Calculated properties

delafossite silver indium oxide in R3̄m, Cr_Ag center, dopant: Cr, 25% | LDA+U (remark: doubtful: the moment doesn't fit the electron count, so bands are partly filled on this k-mesh) | net spin moment of the cell: 4.815 μB | largest spin moment on one atom: 4.220 μB
cubic Laves phase LaAl2 in Fd-3m | optB88-vdW | density of states within about 0.4 eV of the Fermi level: 0.632 states/eV per atom
ordered Mo₁.₅W₀.₅O₃ in R3 | r2SCAN | formation energy: -1.85 eV/atom
InNiO₃ in R3c, (112̄0) facet, 5.2 Å thick film | PBEsol | ionization potential: 6.02 eV
PtCuAl₆ in Pmmm, Zn_Al center (site 1 of 3), substitution level 1/24 | HSE06 | density of states within about 0.4 eV of the Fermi level: 0.318 states/eV per atom
PdGeBi in C2/m, (0 0 1) facet, 15.0 Å thick film | r2SCAN (remark: doubtful) | work function: 4.15 eV
Pd₈AuZn₂ in C2/m, (0 0 1) facet, 5.9 Å thick film | HSE06 (remark: doubtful: it includes the strain energy of another functional's geometry) | surface energy: 1.50 J/m2
Zr₅Sb₄ in P6₃/mcm, Bi_Sb center (8-fold site), substitution level 1/16 | PBEsol | substitution energy: 1.00 eV
Ta₂V₃W in R3̄m, neutral v_V center, simulation box of 24 atoms | HSE06 | density of states within about 0.4 eV of the Fermi level: 0.484 states/eV per atom
Pb4Cd2Se5Te in P-3m1, (10-10) surface, 3.7 Å film | HSE06 | mean distance to the nearest neighbour: 2.694 Å | distance between the film's outermost nuclei: 4.083 Å | shortest distance between two atoms: 2.489 Å
MgSnGe₂O₆ in C2/c, (0 0 1) facet, 5.4 Å thick film | r2SCAN | ionization potential: 6.43 eV
AlW₄ in I4/m | OFR2 | theoretical band gap: 0.00 eV
ordered InP₀.₁₂₅As₀.₈₇₅ in Pmm2, Se_As center (site 5 of 5), substitution level 1/14 | PBEsol | substitution energy: -0.11 eV
AgAuSn in F4̄3m, (1 1 0) facet, 9.0 Å thick film | r2SCAN+SOC (remark: doubtful: it includes the strain energy of another functional's geometry) | surface energy: 0.71 J/m2
La₂YO₃ in P3̄m1, (112̄0) facet, 10.5 Å thick film | BEEF-vdW (remark: doubtful: it includes the strain energy of another functional's geometry) | surface energy: 1.20 J/m2
CaYSe₂ in P4/mmm, S_Se center (next to 4 Ca and 2 Y), dopant: S, 25% | r2SCAN | density of states within about 0.4 eV of the Fermi level: 0.302 states/eV per atom
CaIn₂Ir₄Ge₄ in I4̄2m, (1 0 0) facet, 10.3 Å thick film | vdW-DF3-opt1 | density of states within about 0.2 eV of the Fermi level: 0.473 states/eV per atom
BaSnZnSb₂ in Cc, S_Sb center (8-fold site), substitution level 1/12 | HISS (remark: doubtful) | density of states within about 0.4 eV of the Fermi level: 0.143 states/eV per atom
RbAu₃Si in R3, Ge_Si center, substitution level 1/7 | BLYP+D3 (remark: doubtful: it includes the strain energy of another functional's geometry) | substitution energy: 0.35 eV
MgTiPdIn in P4mm, Cd_In center, substitution level 1/8 | r2SCAN | lattice constant a: 3.102 Å | lattice constant c: 7.523 Å | mean distance from the doped site to its 12 nearest neighbours: 3.065 Å | change in volume per atom: -0.403 %
La₉Al₃O₂ in P3̄m1, F_O center, substitution level 1/4 | PBEsol | substitution energy: 0.90 eV
ScAg2CoF7 in Imma, Cl substituting for F (next to 1 Sc), 1 in 28 | r2SCAN (remark: not the ground state) | net spin moment of the cell: 12 μB | largest spin moment on one atom: 2.693 μB
arsenic dioxide (AsO₂), P_O center (site 1 of 3) in a sheet, substitution level 1/16 | HSEsol | theoretical gap between filled and empty levels: 2.217 eV | net spin moment of the cell: 1 μB | largest spin moment on one atom: 0.383 μB
Mg₃WN₄ in C2/m | PBEsol | volume: 12.0 Å³/atom